Simulation summary

We ran r²SCAN on orthorhombic CmNiOs [Imma] and found that its largest atomic moment is 6.82 μB, its magnetisation is 1.56 T, its size of the spin polarisation at Fermi level is 17 % and its lead of parallel spins over the best other order is 9 meV per magnetic atom.
We ran PET-MAD, harmonic (on a structure that the potential relaxed and DFT didn't) on Hf2MoRe3 [Amm2] and found that its lowest optical phonon at Γ (negative if imaginary) by a learned potential is 71 cm⁻¹, its highest phonon at Γ without the LO shift by a learned potential is 323 cm⁻¹, its lowest phonon among the waves that double the cell (negative if imaginary) by a learned potential is 36 cm⁻¹, its most imaginary phonon (negative, or 0 if there is none) by a learned potential is 0 cm⁻¹, its top of the phonon spectrum by a learned potential is 323 cm⁻¹ and its mean phonon frequency by a learned potential is 129 cm⁻¹.
We ran r²SCAN on CsRbAl2Ti2O8 [P-4] and found that its formation energy is -3.05 eV per atom.
When CuAu-type In0.5Ga0.5As is calculated with r²SCAN+rVV10, the volume is 25.2 Å³ per atom.